Calculated properties

With DFT-HSE06, we obtain for Ba2PdNiSb2 (space group P-6m2) (+2.4% biaxial strain in the (0001) plane) (remark: doubtful: the cells may be in different spin or electronic states, so their differences needn't come from the stated change) a D(E) averaged from about 0.2 eV below to about 0.2 eV above EF of 0.379 states/eV per atom, a spin polarisation near the Fermi level of -40.55 %, a maximum atom-resolved spin moment of 0.680 Bohr magnetons, an elastic strain energy of 8.583 meV per atom and an average in-plane stress (tensile positive) of 2.229 GPa.
With DFT (LDA), we obtain for PtO (space group Fm-3m) a D(E) averaged from about 0.2 eV below to about 0.2 eV above EF of 0.589 states/eV per atom and a mean magnitude of the group velocity on the Fermi surface of 7.736 10⁵ m/s.